DFT results

Compound	Space group	Case	Theory	Remark	Result
AgAc₂S	Cmcm	-	r2SCAN+rVV10	-	density 8.18 g/cm³; energy above competing phases 37 meV/atom; cohesive energy 4.74 eV/atom; states at Fermi level 0.57 per eV per atom
Ga₅FeSc	P4/mmm	-	r2SCAN	-	density 6.58 g/cm³; energy above competing phases -12 meV/atom; cohesive energy 3.63 eV/atom; states at Fermi level 0.26 per eV per atom
Zr₃EuC₂N₂	R3̄m	-	r2SCAN	-	volume 13.5 Å³ per atom
InPt₂Se₃	P3̄m1	-	r2SCAN	-	bulk modulus 52 GPa
SbAsTe₃	R3m	-	rev-vdW-DF2	-	density 6.33 g/cm³; energy above competing phases 7 meV/atom
Co₄PaB	P6/mmm	-	r2SCAN	the magnetic order is undecided	largest atomic moment 1.62 μB; magnetisation 0.39 T; size of the spin polarisation at Fermi level 58 %
bismuthyl nitrate (BiO(NO₃))	Aem2	(100) slab	r2SCAN+rVV10	-	ionization energy 8.49 eV
Fe2RhPt2Al	P2/m	(20-1) surface	r2SCAN	-	work function 4.92 eV
Pd7PtIn2Al2	Pm	(210) surface	RPBE	on the Pd2PtInAl side of (210), C next to Pt, O to Al and Pd	barrier to splitting gaseous CO2 in RPBE 0.50 eV; transition-state energy for splitting CO2 in RPBE 0.50 eV
Cs₅AsS₄	Cmc2₁	-	HSE06+D3	-	volume 36.4 Å³ per atom
Mo₅In₂O₁₀(001) slab	P1̄	-	r2SCAN	-	adsorption energy of whole H2 in r2SCAN -0.08 eV
BaYGe	Pnma	(102) surface	r2SCAN	-	surface energy 0.59 J/m²